Calculated properties

Q: What does r²SCAN+SOC give for orthorhombic Au4SnGeSb2 (space group Imma, No. 74) (ordered Imma structure with 62% unlike-atom pairs) (remark: doubtful: it includes the strain energy of another functional's geometry)?
A: The E_f is 0.02 eV per atom.

Task: estimate the PBEsol result for trigonal NbMoSiC3 (space group P3m1, No. 156) (ordered P3m1 structure with 36% unlike-atom pairs).
Answer: E_f 0.23 eV per atom

Task: estimate the SG4 result for tetragonal Mo2C (space group I4/mcm, No. 140).
Answer: V/N 11.5 Å3/atom

Q: What does r²SCAN+D3(BJ) give for monoclinic C6H4BrNO (space group P21, No. 4) (P = 8 GPa)?
A: The average electron effective mass is 3.08 m_0.

Task: estimate the PET-OMAD-S (machine-learned potential) result for NaZn2AlSe4 (space group Ama2).
Answer: V/N 24.4 Å3/atom

Q: What does HSE06 give for Ca8BiSbTe4Br2 (space group C222) (remark: doubtful)?
A: The average electron effective mass is 0.34 m_0.

Task: estimate the PET-OMat-S (machine-learned potential) result for Zr2IrSi2 (space group Immm).
Answer: E_f -1.03 eV per atom

Q: What does WC give for hexagonal LaSH (space group P-6m2, No. 187)?
A: The harmonic mean of the directional hole effective masses is 0.429 m_0.